Calculated properties

Task: estimate the r²SCAN result for NaCrS₂ [C2/m, monoclinic].
Answer: electron effective mass 0.69 m_e

Q: What does GGA-PBEsol give for AgCu4NiSn2 [Amm2] (+1% biaxial strain in the (100) plane, other dimensions held)?
A: The mean distance to the closest neighbouring atom is 2.640 Å, the minimum first-shell distance around Ni is 2.660 Å and the maximum first-shell Ni–neighbour separation r_max is 2.909 Å.

Task: estimate the PET-MAD-S 1.6+D3(BJ) (machine-learned potential) result for ordered Zr₀.₅Ti₀.₅O₂ [C2/m, monoclinic] ((001) plane strained biaxially by -0.5%).
Answer: volume 12.7 Å^3/atom

Task: estimate the GGA-PBE result for ordered Mg₀.₂Zn₀.₈S [R3m, rhombohedral].
Answer: ΔH_f -0.94 eV/atom